Relaxed structures from a DFT study of CH3Cl adsorbed on Mo/Si-terminated tetragonal MoSi2(110)

They can include metastable forms and reference structures, such as a clean host or a free molecule. Learned potentials proposed many of the starting structures, and made any amorphous part.

A slab (CClH3Mo28Si56), relaxed in rev-vdW-DF2 with the first 42 atoms held:
89
Lattice="12.0174 0 0 -6.0044 10.4182 0 0 0 25" pbc="T T F"
Si 10.746 0.245 6
Mo 8.155 0.744 6
Si 5.564 1.243 6
Si 3.021 1.733 6
Mo 0.43 2.232 6
Si 9.857 2.732 6
Si 7.314 3.222 6
Mo 4.723 3.721 6
Si 2.132 4.22 6
Si -0.411 4.71 6
Mo -3.002 5.209 6
Si 6.424 5.708 6
Si 3.881 6.198 6
Mo 1.29 6.697 6
Si -1.301 7.197 6
Si -3.844 7.686 6
Mo 5.583 8.186 6
Si 2.992 8.685 6
Si 0.449 9.175 6
Mo -2.142 9.674 6
Si -4.733 10.173 6
Mo 0 0 8.274
Si 9.426 0.499 8.274
Si 6.884 0.989 8.274
Mo 4.293 1.488 8.274
Si 1.702 1.988 8.274
Si -0.841 2.477 8.274
Mo 8.585 2.977 8.274
Si 5.994 3.476 8.274
Si 3.451 3.966 8.274
Mo 0.86 4.465 8.274
Si -1.731 4.964 8.274
Si 7.744 5.454 8.274
Mo 5.153 5.953 8.274
Si 2.562 6.452 8.274
Si 0.019 6.942 8.274
Mo -2.572 7.441 8.274
Si 6.854 7.941 8.274
Si 4.312 8.431 8.274
Mo 1.721 8.93 8.274
Si -0.871 9.429 8.274
Si -3.413 9.919 8.274
Mo 8.155 0.745 10.515
Mo 0.434 2.244 10.528
Mo 4.724 3.721 10.517
Mo 9.013 5.21 10.518
Mo 1.288 6.685 10.53
Mo 5.583 8.184 10.515
Mo -2.142 9.674 10.515
Si 10.745 0.243 10.567
Si 5.564 1.243 10.569
Si 3.023 1.733 10.569
Si 9.853 2.732 10.566
Si 7.312 3.221 10.57
Si 2.134 4.219 10.575
Si -0.415 4.711 10.576
Si 6.425 5.71 10.569
Si 3.883 6.199 10.569
Si -1.303 7.197 10.566
Si -3.844 7.688 10.57
Si 2.992 8.685 10.567
Si 0.449 9.176 10.566
Si -4.733 10.172 10.566
Mo -0.001 0 12.715
Mo 4.292 1.488 12.721
Mo 8.583 2.973 12.722
Mo 5.154 5.957 12.721
Mo -2.57 7.446 12.722
Mo 1.72 8.929 12.717
Si 9.402 0.499 12.832
Si 6.905 0.985 12.823
Si 1.679 1.964 12.822
Si -0.829 2.457 12.806
Si 5.972 3.479 12.83
Si 3.494 3.967 12.818
Mo 0.854 4.464 12.772
Si -1.774 4.965 12.822
Si 7.766 5.452 12.832
Si 2.545 6.473 12.827
Si 0.036 6.971 12.812
Si 6.831 7.947 12.825
Si 4.335 8.431 12.828
Si -0.893 9.436 12.826
Si -3.392 9.917 12.827
Cl 0.947 4.623 15.374
H 0.316 2.383 15.898
H -1.095 3.512 15.903
C -0.056 3.363 16.215
H 0.076 3.528 17.288

A slab (CClH3Mo28Si56), relaxed in rev-vdW-DF2 with the first 42 atoms held:
89
Lattice="12.0174 0 0 -6.0044 10.4182 0 0 0 25" pbc="T T F"
Si 10.746 0.245 6
Mo 8.155 0.744 6
Si 5.564 1.243 6
Si 3.021 1.733 6
Mo 0.43 2.232 6
Si 9.857 2.732 6
Si 7.314 3.222 6
Mo 4.723 3.721 6
Si 2.132 4.22 6
Si -0.411 4.71 6
Mo -3.002 5.209 6
Si 6.424 5.708 6
Si 3.881 6.198 6
Mo 1.29 6.697 6
Si -1.301 7.197 6
Si -3.844 7.686 6
Mo 5.583 8.186 6
Si 2.992 8.685 6
Si 0.449 9.175 6
Mo -2.142 9.674 6
Si -4.733 10.173 6
Mo 0 0 8.274
Si 9.426 0.499 8.274
Si 6.884 0.989 8.274
Mo 4.293 1.488 8.274
Si 1.702 1.988 8.274
Si -0.841 2.477 8.274
Mo 8.585 2.977 8.274
Si 5.994 3.476 8.274
Si 3.451 3.966 8.274
Mo 0.86 4.465 8.274
Si -1.731 4.964 8.274
Si 7.744 5.454 8.274
Mo 5.153 5.953 8.274
Si 2.562 6.452 8.274
Si 0.019 6.942 8.274
Mo -2.572 7.441 8.274
Si 6.854 7.941 8.274
Si 4.312 8.431 8.274
Mo 1.721 8.93 8.274
Si -0.871 9.429 8.274
Si -3.413 9.919 8.274
Mo 8.155 0.744 10.515
Mo 0.43 2.234 10.515
Mo 4.724 3.733 10.53
Mo -3.001 5.209 10.518
Mo 1.289 6.697 10.517
Mo 5.579 8.174 10.528
Mo -2.142 9.673 10.515
Si 10.746 0.246 10.566
Si 5.564 1.242 10.566
Si 3.02 1.733 10.567
Si 9.857 2.73 10.57
Si 7.316 3.221 10.566
Si 2.13 4.219 10.569
Si -0.413 4.709 10.569
Si 6.428 5.708 10.576
Si 3.879 6.199 10.575
Si -1.299 7.197 10.57
Si -3.84 7.687 10.566
Si 2.99 8.685 10.569
Si 0.449 9.175 10.569
Si -4.732 10.175 10.567
Mo 0 0 12.716
Mo 4.293 1.489 12.717
Mo 8.583 2.972 12.722
Mo 0.858 4.461 12.721
Mo -2.57 7.446 12.721
Mo 1.721 8.93 12.721
Si 9.404 0.501 12.827
Si 6.906 0.982 12.826
Si 1.678 1.987 12.828
Si -0.818 2.471 12.825
Si 5.977 3.447 12.811
Si 3.467 3.945 12.827
Si -1.753 4.966 12.832
Si 7.787 5.454 12.822
Mo 5.158 5.954 12.773
Si 2.519 6.451 12.818
Si 0.041 6.939 12.83
Si 6.841 7.961 12.806
Si 4.334 8.455 12.822
Si -0.892 9.433 12.824
Si -3.389 9.919 12.832
Cl 5.056 5.803 15.374
H 7.149 6.817 15.9
H 5.792 8.012 15.9
C 6.118 7.015 16.214
H 5.981 6.855 17.288

A slab (CClH3Mo28Si56), relaxed in rev-vdW-DF2 with the first 42 atoms held:
89
Lattice="12.0174 0 0 -6.0044 10.4182 0 0 0 25" pbc="T T F"
Si 10.746 0.245 6
Mo 8.155 0.744 6
Si 5.564 1.243 6
Si 3.021 1.733 6
Mo 0.43 2.232 6
Si 9.857 2.732 6
Si 7.314 3.222 6
Mo 4.723 3.721 6
Si 2.132 4.22 6
Si -0.411 4.71 6
Mo -3.002 5.209 6
Si 6.424 5.708 6
Si 3.881 6.198 6
Mo 1.29 6.697 6
Si -1.301 7.197 6
Si -3.844 7.686 6
Mo 5.583 8.186 6
Si 2.992 8.685 6
Si 0.449 9.175 6
Mo -2.142 9.674 6
Si -4.733 10.173 6
Mo 0 0 8.274
Si 9.426 0.499 8.274
Si 6.884 0.989 8.274
Mo 4.293 1.488 8.274
Si 1.702 1.988 8.274
Si -0.841 2.477 8.274
Mo 8.585 2.977 8.274
Si 5.994 3.476 8.274
Si 3.451 3.966 8.274
Mo 0.86 4.465 8.274
Si -1.731 4.964 8.274
Si 7.744 5.454 8.274
Mo 5.153 5.953 8.274
Si 2.562 6.452 8.274
Si 0.019 6.942 8.274
Mo -2.572 7.441 8.274
Si 6.854 7.941 8.274
Si 4.312 8.431 8.274
Mo 1.721 8.93 8.274
Si -0.871 9.429 8.274
Si -3.413 9.919 8.274
Mo 8.153 0.745 10.518
Mo 0.428 2.22 10.531
Mo 4.722 3.719 10.515
Mo -3.002 5.21 10.515
Mo 1.291 6.698 10.515
Mo 5.586 8.197 10.528
Mo -2.141 9.675 10.517
Si 10.742 0.245 10.576
Si 5.565 1.245 10.569
Si 3.023 1.734 10.569
Si 9.854 2.732 10.567
Si 7.313 3.223 10.57
Si 2.132 4.221 10.567
Si -0.411 4.711 10.566
Si 6.424 5.707 10.566
Si 3.88 6.197 10.567
Si -1.3 7.196 10.569
Si -3.842 7.686 10.569
Si 2.989 8.685 10.566
Si 0.448 9.174 10.57
Si -4.73 10.172 10.575
Mo 4.294 1.492 12.721
Mo 8.587 2.981 12.722
Mo 0.86 4.465 12.717
Mo 5.152 5.953 12.715
Mo -2.573 7.441 12.721
Mo 1.718 8.926 12.722
Mo 12.012 0 12.771
Si 9.383 0.5 12.822
Si 6.906 0.988 12.832
Si 1.685 2.009 12.826
Si -0.824 2.505 12.812
Si 5.971 3.482 12.825
Si 3.475 3.966 12.828
Si -1.753 4.971 12.826
Si 7.765 5.452 12.827
Si 2.538 6.453 12.832
Si 0.041 6.939 12.823
Si 6.832 7.918 12.822
Si 4.325 8.41 12.807
Si -0.893 9.432 12.83
Si -3.371 9.919 12.818
Cl 0.078 0.176 15.373
H 5.676 8.307 15.91
H 4.165 9.298 15.917
C 5.216 9.25 16.224
H 5.336 9.432 17.296

A slab (CClH3Mo28Si56), relaxed in rev-vdW-DF2 with the first 42 atoms held:
89
Lattice="12.0174 0 0 -6.0044 10.4182 0 0 0 25" pbc="T T F"
Si 10.746 0.245 6
Mo 8.155 0.744 6
Si 5.564 1.243 6
Si 3.021 1.733 6
Mo 0.43 2.232 6
Si 9.857 2.732 6
Si 7.314 3.222 6
Mo 4.723 3.721 6
Si 2.132 4.22 6
Si -0.411 4.71 6
Mo -3.002 5.209 6
Si 6.424 5.708 6
Si 3.881 6.198 6
Mo 1.29 6.697 6
Si -1.301 7.197 6
Si -3.844 7.686 6
Mo 5.583 8.186 6
Si 2.992 8.685 6
Si 0.449 9.175 6
Mo -2.142 9.674 6
Si -4.733 10.173 6
Mo 0 0 8.274
Si 9.426 0.499 8.274
Si 6.884 0.989 8.274
Mo 4.293 1.488 8.274
Si 1.702 1.988 8.274
Si -0.841 2.477 8.274
Mo 8.585 2.977 8.274
Si 5.994 3.476 8.274
Si 3.451 3.966 8.274
Mo 0.86 4.465 8.274
Si -1.731 4.964 8.274
Si 7.744 5.454 8.274
Mo 5.153 5.953 8.274
Si 2.562 6.452 8.274
Si 0.019 6.942 8.274
Mo -2.572 7.441 8.274
Si 6.854 7.941 8.274
Si 4.312 8.431 8.274
Mo 1.721 8.93 8.274
Si -0.871 9.429 8.274
Si -3.413 9.919 8.274
Mo 8.151 0.733 10.528
Mo 0.43 2.232 10.515
Mo 4.723 3.72 10.515
Mo -3.002 5.21 10.515
Mo 1.292 6.71 10.53
Mo 5.584 8.185 10.518
Mo -2.143 9.674 10.517
Si 10.749 0.245 10.566
Si 5.562 1.244 10.568
Si 3.021 1.734 10.569
Si 9.858 2.733 10.567
Si 7.314 3.223 10.566
Si 2.132 4.219 10.566
Si -0.412 4.71 10.567
Si 6.425 5.707 10.57
Si 3.884 6.198 10.566
Si -1.302 7.196 10.569
Si -3.845 7.685 10.569
Si 2.995 8.684 10.576
Si 0.447 9.176 10.575
Si -4.732 10.174 10.57
Mo 0.002 0.004 12.722
Mo 4.293 1.488 12.721
Mo 8.586 2.977 12.716
Mo 0.861 4.466 12.717
Mo 5.151 5.949 12.722
Mo -2.574 7.438 12.721
Si 9.414 0.52 12.806
Si 6.906 1.014 12.822
Si 1.68 1.992 12.824
Si -0.817 2.478 12.832
Si 5.972 3.478 12.827
Si 3.473 3.959 12.826
Si -1.754 4.964 12.828
Si 7.767 5.448 12.825
Si 2.544 6.424 12.812
Si 0.035 6.922 12.827
Si 6.832 7.943 12.832
Si 4.354 8.43 12.822
Mo 1.726 8.931 12.773
Si -0.913 9.428 12.818
Si -3.391 9.916 12.83
Cl 1.624 8.783 15.375
H 8.331 0.584 15.895
H 3.701 9.829 15.898
C 2.668 10.012 16.212
H 2.533 9.852 17.286
